Computed values

With r2SCAN, we obtain for a substitutional Sb impurity at the Si site (site 3 of 3) in Ti3Ta2Si3 (titanium tantalum silicide) (space group Ama2, no. 40) (substituted fraction x = 1/12) a substitution energy E_sub of 1.5 eV.

Calculations on a substitutional Au atom in fcc cobalt (substituted fraction x = 1/27) with PBE yield a substitution energy E_sub of 0.7 eV.

With MACE-MPA-0 (machine-learned potential), we obtain for Al substituting for Si in beta-Si3N4 (space group P63/m) (1 in 12) a substitution energy E_sub of 0.9 eV.

Calculations on a substitutional Zr impurity at the Nb site in Cr3Si-type Nb3Pt (substituted fraction x = 1/24) with PET-OMat-S (machine-learned potential) yield a substitution energy E_sub of -0.1 eV.

With PET-OMat-S (machine-learned potential), we obtain for Pb substituting for Mg (4-fold site) in Mg2AuZnSn2 (space group R3m) (1 in 8) a substitution energy E_sub of 0.8 eV.

Calculations on a substitutional S impurity at the Br site (next to 1 Cr and 2 Cu) in CuCrBr4 (copper chromium bromide) (space group P2/m, no. 10) (substituted fraction x = 1/16) with MACE-MPA-0 (machine-learned potential) (remark: doubtful: it includes the strain energy of another functional's geometry) yield a substitution energy E_sub of 0.6 eV.

With MACE-MPA-0 (machine-learned potential), we obtain for a substitutional O impurity at the N site (site 1 of 2) in TaNbN (tantalum niobium nitride) (space group P31m, no. 157) (substituted fraction x = 1/9) a substitution energy E_sub of -0.1 eV.

Calculations on a substitutional vanadium impurity at the Cr site in W2MoCrN4 (tungsten molybdenum chromium nitride) (space group P-3m1, no. 164) (substituted fraction x = 1/4) with r2SCAN (remark: doubtful) yield a substitution energy E_sub of -3.4 eV.